clean (100) surface of TiN, Si atom (in C4H12NSi; bonded to 2 H and N, and to N of the surface) of the adsorbed product of the step SiH2(NHtBu)2 → SiH2(NHtBu)* + NHtBu*, coverage 0.86 per nm² by r2SCAN+rVV10 (remark: the program warned about the relaxation's electronic state; the product may have lower forms) -> minimum Si–H bond length 1.49 Å, length of the longest silicon–hydrogen bond 1.52 Å, silicon–nitrogen bond length 1.76 Å, Si–N bond length to the surface 1.71 Å, z coordinate relative to the highest non-hydrogen atom of the slab without adsorbate 1.9 Å
pristine monoclinic HfO2(-111), Si atom (bonded to 2 H and 2 N, and to O of the surface) of intact adsorbed SiH2(NHtBu)2, coverage 0.76 per nm² by r2SCAN+rVV10 (remark: at best metastable, as a reacted form is lower) -> minimum Si–H bond length 1.49 Å, length of the longest silicon–hydrogen bond 1.68 Å, minimum Si–N bond length 1.79 Å, length of the longest silicon–nitrogen bond 1.85 Å, Si–O bond length to the surface 1.74 Å, z coordinate relative to the highest non-hydrogen atom of the slab without adsorbate 1.2 Å